{"formula": "LiSbSe2", "sg": "No. 166", "xc": "SevenNet-0 (machine-learned potential)", "formation energy [eV per atom]": -0.64}